Computed values

Nb dissolved in orthorhombic titanium disilicide [Fddd, no. 70] (chemical potentials bounded by the elemental phases or spontaneous vacancy formation, competing compounds not considered) was studied in RPBE on r²SCAN geometries (remark: not checked against measurements; a lower, disordered structure isn't counted; this route is in doubt), where its equilibrium activation energy for diffusion by the interstitial mechanism, relative to its most stable site (Ti-rich limit) equals 4.16 eV and its equilibrium activation energy for diffusion by the interstitial mechanism, relative to its most stable site (Si-rich limit) equals 5.71 eV.
Ru dissolved in tetragonal dimolybdenum nitride [I4_1/amd, no. 141] (chemical potentials bounded by the elemental phases or spontaneous vacancy formation, competing compounds not considered) was studied in PBEsol on r²SCAN geometries (remark: not checked against measurements; the host's order may not be its lowest; the perfect host can distort, which makes this less sure; a lower, rearranged form of the interstitial may be missing; a lower, disordered structure isn't counted; this route is in doubt), where its equilibrium activation energy for diffusion by the interstitial mechanism, relative to its most stable site (Mo-rich limit) equals 6.10 eV and its equilibrium activation energy for diffusion by the interstitial mechanism, relative to its most stable site (N-rich limit) equals 6.39 eV.
Within RPBE on r²SCAN geometries, W dissolved in trigonal tantalum hemicarbide [P-3m1, no. 164] (chemical potentials bounded by the elemental phases or spontaneous vacancy formation, competing compounds not considered) (remark: not checked against measurements) is found to have an equilibrium activation energy for diffusion by the interstitial mechanism, relative to its most stable site (Ta-rich limit) of 9.76 eV and an equilibrium activation energy for diffusion by the interstitial mechanism, relative to its most stable site (C-rich limit) of 10.75 eV.
Within DFT (r2SCAN), Ru dissolved in hexagonal tantalum nitride [P-6m2, no. 187] (chemical potentials bounded by the elemental phases or spontaneous vacancy formation, competing compounds not considered) (remark: not checked against measurements) is found to have an equilibrium activation energy for diffusion by the interstitial mechanism, relative to its most stable site (Ta-rich limit) of 9.71 eV and an equilibrium activation energy for diffusion by the interstitial mechanism, relative to its most stable site (N-rich limit) of 12.37 eV.
Within DFT (r2SCAN), W dissolved in tetragonal tantalum nitride (Ta4N3) [I4/mmm, no. 139] (chemically ordered phase, element-rich limits from the elemental references or spontaneous vacancies, no competing phases considered) (remark: not checked against measurements) is found to have an equilibrium activation energy for diffusion by the interstitial mechanism, relative to its most stable site (Ta-rich limit) of 10.55 eV and an equilibrium activation energy for diffusion by the interstitial mechanism, relative to its most stable site (N-rich limit) of 10.83 eV.
Dissolved Al in Nb4N3 [I4/mmm] (rich limits set by the pure elements or spontaneous vacancies, ignoring other compounds) was studied in PBEsol on r²SCAN geometries (remark: not checked against measurements), where its equilibrium activation energy for diffusion by the interstitial mechanism, relative to its most stable site (Nb-rich limit) equals 7.03 eV and its equilibrium activation energy for diffusion by the interstitial mechanism, relative to its most stable site (N-rich limit) equals 9.07 eV.
Within optB86b-vdW on r²SCAN geometries, Ni dissolved in trigonal ditungsten carbide [P-31m, no. 162] (chemical potentials bounded by the elemental phases or spontaneous vacancy formation, competing compounds not considered) (remark: not checked against measurements) is found to have an equilibrium activation energy for diffusion by the interstitial mechanism, relative to its most stable site (W-rich limit) of 3.73 eV and an equilibrium activation energy for diffusion by the interstitial mechanism, relative to its most stable site (C-rich limit) of 3.81 eV.
Dissolved Pt in Ti5Si3 [P63/mcm] (rich limits set by the pure elements or spontaneous vacancies, ignoring other compounds) was studied in DFT (r2SCAN) (remark: not checked against measurements; a lower electronic state may exist), where its equilibrium activation energy for diffusion by the interstitial mechanism, relative to its most stable site (Ti-rich limit) equals 2.37 eV and its equilibrium activation energy for diffusion by the interstitial mechanism, relative to its most stable site (Si-rich limit) equals 1.53 eV.
Within DFT (r2SCAN), Pd dissolved in orthorhombic nickel monosilicide [Pnma, no. 62] (chemical potentials bounded by the elemental phases or spontaneous vacancy formation, competing compounds not considered) (remark: not checked against measurements) is found to have an equilibrium activation energy for diffusion by the interstitial mechanism, relative to its most stable site (Ni-rich limit) of 3.14 eV and an equilibrium activation energy for diffusion by the interstitial mechanism, relative to its most stable site (Si-rich limit) of 4.09 eV.
Dissolved Li in Ti2N [P42/mnm] (rich limits set by the pure elements or spontaneous vacancies, ignoring other compounds) was studied in DFT (r2SCAN) (remark: not checked against measurements; this route is in doubt), where its equilibrium activation energy for diffusion by the interstitial mechanism, relative to its most stable site (Ti-rich limit) equals 1.60 eV and its equilibrium activation energy for diffusion by the interstitial mechanism, relative to its most stable site (N-rich limit) equals 3.80 eV.
Within PBEsol on r²SCAN geometries, Na dissolved in cubic hafnium nitride [Fm-3m, no. 225] (chemical potentials bounded by the elemental phases or spontaneous vacancy formation, competing compounds not considered) (remark: not checked against measurements) is found to have an equilibrium activation energy for diffusion by the interstitial mechanism, relative to its most stable site (Hf-rich limit) of 9.70 eV and an equilibrium activation energy for diffusion by the interstitial mechanism, relative to its most stable site (N-rich limit) of 11.60 eV.
Within PBEsol on r²SCAN geometries, dissolved Co in TiN [Fm-3m] (rich limits set by the pure elements or spontaneous vacancies, ignoring other compounds) (remark: not checked against measurements) is found to have an equilibrium activation energy for diffusion by the interstitial mechanism, relative to its most stable site (Ti-rich limit) of 4.04 eV and an equilibrium activation energy for diffusion by the interstitial mechanism, relative to its most stable site (N-rich limit) of 6.25 eV.
Within DFT (r2SCAN), Zn dissolved in cubic titanium carbide [Fm-3m, no. 225] (chemical potentials bounded by the elemental phases or spontaneous vacancy formation, competing compounds not considered) (remark: not checked against measurements) is found to have an equilibrium activation energy for diffusion by the interstitial mechanism, relative to its most stable site (Ti-rich limit) of 5.67 eV and an equilibrium activation energy for diffusion by the interstitial mechanism, relative to its most stable site (C-rich limit) of 4.87 eV.
Ag dissolved in hexagonal tungsten carbide [P-6m2, no. 187] (chemical potentials bounded by the elemental phases or spontaneous vacancy formation, competing compounds not considered) was studied in optB86b-vdW on r²SCAN geometries (remark: not checked against measurements), where its equilibrium activation energy for diffusion by the interstitial mechanism, relative to its most stable site (W-rich limit) equals 9.40 eV and its equilibrium activation energy for diffusion by the interstitial mechanism, relative to its most stable site (C-rich limit) equals 9.89 eV.
Within optB86b-vdW on r²SCAN geometries, dissolved Ag in Nb2N [P-31m] (rich limits set by the pure elements or spontaneous vacancies, ignoring other compounds) (remark: not checked against measurements) is found to have an equilibrium activation energy for diffusion by the interstitial mechanism, relative to its most stable site (Nb-rich limit) of 4.53 eV and an equilibrium activation energy for diffusion by the interstitial mechanism, relative to its most stable site (N-rich limit) of 6.10 eV.
Within PBEsol on r²SCAN geometries, Si dissolved in cubic zirconium nitride [Fm-3m, no. 225] (chemical potentials bounded by the elemental phases or spontaneous vacancy formation, competing compounds not considered) (remark: not checked against measurements; this route is in doubt) is found to have an equilibrium activation energy for diffusion by the interstitial mechanism, relative to its most stable site (Zr-rich limit) of 7.61 eV and an equilibrium activation energy for diffusion by the interstitial mechanism, relative to its most stable site (N-rich limit) of 8.82 eV.
Within optB86b-vdW on r²SCAN geometries, Sn dissolved in cubic cobalt disilicide [Fm-3m, no. 225] (chemical potentials bounded by the elemental phases or spontaneous vacancy formation, competing compounds not considered) (remark: not checked against measurements) is found to have an equilibrium activation energy for diffusion by the interstitial mechanism, relative to its most stable site (Co-rich limit) of 4.67 eV and an equilibrium activation energy for diffusion by the interstitial mechanism, relative to its most stable site (Si-rich limit) of 4.00 eV.
Within DFT (r2SCAN), Al dissolved in orthorhombic dimolybdenum carbide [Pbcn, no. 60] (chemical potentials bounded by the elemental phases or spontaneous vacancy formation, competing compounds not considered) (remark: not checked against measurements) is found to have an equilibrium activation energy for diffusion by the interstitial mechanism, relative to its most stable site (Mo-rich limit) of 5.14 eV and an equilibrium activation energy for diffusion by the interstitial mechanism, relative to its most stable site (C-rich limit) of 5.39 eV.
Au dissolved in tetragonal molybdenum disilicide [I4/mmm, no. 139] (chemical potentials bounded by the elemental phases or spontaneous vacancy formation, competing compounds not considered) was studied in optB86b-vdW on r²SCAN geometries (remark: not checked against measurements; may not be converged with the cell's size; this route is in doubt), where its equilibrium activation energy for diffusion by the interstitial mechanism, relative to its most stable site (Mo-rich limit) equals 5.05 eV and its equilibrium activation energy for diffusion by the interstitial mechanism, relative to its most stable site (Si-rich limit) equals 4.51 eV.
Within DFT (r2SCAN), dissolved Li in TaSi2 [P6222] (rich limits set by the pure elements or spontaneous vacancies, ignoring other compounds) (remark: not checked against measurements) is found to have an equilibrium activation energy for diffusion by the interstitial mechanism, relative to its most stable site (Ta-rich limit) of 3.90 eV and an equilibrium activation energy for diffusion by the interstitial mechanism, relative to its most stable site (Si-rich limit) of 3.22 eV.
Within RPBE on r²SCAN geometries, Li dissolved in trigonal ditantalum nitride [P-31m, no. 162] (chemical potentials bounded by the elemental phases or spontaneous vacancy formation, competing compounds not considered) (remark: not checked against measurements) is found to have an equilibrium activation energy for diffusion by the interstitial mechanism, relative to its most stable site (Ta-rich limit) of 4.88 eV and an equilibrium activation energy for diffusion by the interstitial mechanism, relative to its most stable site (N-rich limit) of 6.05 eV.
Within RPBE on r²SCAN geometries, dissolved Na in WSi2 [I4/mmm] (rich limits set by the pure elements or spontaneous vacancies, ignoring other compounds) (remark: not checked against measurements; may not be converged with the cell's size; this route is in doubt) is found to have an equilibrium activation energy for diffusion by the interstitial mechanism, relative to its most stable site (W-rich limit) of 7.23 eV and an equilibrium activation energy for diffusion by the interstitial mechanism, relative to its most stable site (Si-rich limit) of 6.91 eV.
W dissolved in tetragonal iridium oxide [P4_2/mnm, no. 136] (chemical potentials bounded by the elemental phases or spontaneous vacancy formation, competing compounds not considered) was studied in RPBE on r²SCAN geometries (remark: not checked against measurements), where its equilibrium activation energy for diffusion by the interstitial mechanism, relative to its most stable site (Ir-rich limit) equals 6.80 eV and its equilibrium activation energy for diffusion by the interstitial mechanism, relative to its most stable site (O-rich limit) equals 8.62 eV.
Ti dissolved in orthorhombic molybdenum mononitride [Pnma, no. 62] (chemical potentials bounded by the elemental phases or spontaneous vacancy formation, competing compounds not considered) was studied in RPBE on r²SCAN geometries (remark: not checked against measurements; the perfect host can distort, which makes this less sure; this route is in doubt), where its equilibrium activation energy for diffusion by the interstitial mechanism, relative to its most stable site (Mo-rich limit) equals 8.98 eV and its equilibrium activation energy for diffusion by the interstitial mechanism, relative to its most stable site (N-rich limit) equals 9.42 eV.
Within RPBE on r²SCAN geometries, Al dissolved in hexagonal zirconium diboride [P6/mmm, no. 191] (chemical potentials bounded by the elemental phases or spontaneous vacancy formation, competing compounds not considered) (remark: not checked against measurements; may not be converged with the cell's size; this route is in doubt) is found to have an equilibrium activation energy for diffusion by the interstitial mechanism, relative to its most stable site (Zr-rich limit) of 10.22 eV and an equilibrium activation energy for diffusion by the interstitial mechanism, relative to its most stable site (B-rich limit) of 11.61 eV.
Within RPBE on r²SCAN geometries, Si dissolved in cubic tantalum carbide [Fm-3m, no. 225] (chemical potentials bounded by the elemental phases or spontaneous vacancy formation, competing compounds not considered) (remark: not checked against measurements) is found to have an equilibrium activation energy for diffusion by the interstitial mechanism, relative to its most stable site (Ta-rich limit) of 7.68 eV and an equilibrium activation energy for diffusion by the interstitial mechanism, relative to its most stable site (C-rich limit) of 8.10 eV.
Dissolved Ag in Ta [Im-3m] was studied in DFT (r2SCAN) (remark: this method missed its lab check), where its activation energy for interstitial diffusion at equilibrium, referenced to the most stable site equals 4.60 eV.
Within DFT (r2SCAN), Ni dissolved in hexagonal zirconium [P6_3/mmc, no. 194] (remark: this method missed its lab check) is found to have an activation energy for interstitial diffusion at equilibrium, referenced to the most stable site of 0.29 eV.
Within RPBE on r²SCAN geometries, Cu dissolved in trigonal divanadium nitride [P-31m, no. 162] (chemical potentials bounded by the elemental phases or spontaneous vacancy formation, competing compounds not considered) (remark: not checked against measurements) is found to have an equilibrium activation energy for diffusion by the interstitial mechanism, relative to its most stable site (V-rich limit) of 3.29 eV and an equilibrium activation energy for diffusion by the interstitial mechanism, relative to its most stable site (N-rich limit) of 4.56 eV.
Co dissolved in hexagonal hafnium [P6_3/mmc, no. 194] was studied in optB86b-vdW on r²SCAN geometries (remark: the same calculation in r2SCAN missed its lab check; this route is in doubt), where its activation energy for interstitial diffusion at equilibrium, referenced to the most stable site equals 0.59 eV.
Within RPBE on r²SCAN geometries, Mn dissolved in cubic tungsten mononitride [Pm-3m, no. 221] (chemical potentials bounded by the elemental phases or spontaneous vacancy formation, competing compounds not considered) (remark: not checked against measurements; this route is in doubt) is found to have an equilibrium activation energy for diffusion by the interstitial mechanism, relative to its most stable site (W-rich limit) of 5.41 eV and an equilibrium activation energy for diffusion by the interstitial mechanism, relative to its most stable site (N-rich limit) of 5.41 eV.